First-principles data

According to LAK on r2SCAN geometries, GaP (F-43m) with B on 3.12% of the Ga sites (7.7×10²⁰ cm⁻³) (periodic array of neutral dopants, at the undoped r2SCAN lattice, no spin-orbit coupling) (remark: not checked against measurements) has an energy of the conduction valley at L relative to the band edge (undoped host) of 0.230 eV, a change on doping in the energy of the conduction valley at L relative to the band edge of -0.027 eV, an energy of the conduction valley at Γ relative to the band edge (undoped host) of 0.665 eV and a change on doping in the energy of the conduction valley at Γ relative to the band edge of 0.012 eV.

At the LAK on r2SCAN geometries level, Sb-site-doped GaSb (F-43m) with 5.5×10²⁰ Se atoms per cm³ (3.12% of that sublattice) (periodic array of neutral dopants, at the undoped r2SCAN+rVV10 lattice, no spin-orbit coupling) (remark: not checked against measurements) shows an energy of the conduction valley at L relative to the band edge (undoped host) of 0.126 eV, a change on doping in the energy of the conduction valley at L relative to the band edge of 0.067 eV, an energy of the conduction valley at 0.81 of the way from Γ to X relative to the band edge (undoped host) of 0.455 eV and a change on doping in the energy of the conduction valley at 0.81 of the way from Γ to X relative to the band edge of 0.119 eV.